Task: estimate the r2SCAN meta-GGA result for an Ag substitutional on Si in 4H-SiC (Wyckoff 2b site, 4-fold coordinated by C, mean neighbour distance 1.89 Å) (remark: this charge state isn't settled).
Answer: d_min(Ag–C), q = +2 2.12 Å, silver displacement from the lattice site in the +2 charge state 0.02 Å, d_min(Ag–C), q = +1 2.12 Å and silver displacement from the lattice site in the +1 charge state 0.01 Å